Calculated properties

rev-vdW-DF2 gives atomic tungsten adsorbed on the Si-terminated (112) surface of tetragonal WSi2 with 12.1 preadsorbed silicon atoms per nm² (cell cross-section 1.24 nm^2) (remark: the surface itself rearranges; the layer rearranges into a higher form than its reference, and a lower one may exist) a smallest bond length between W of the adsorbate and Si of the surface of 2.54 Å and a shortest bond between an W atom of the adsorbate and an W atom of the surface of 3.22 Å.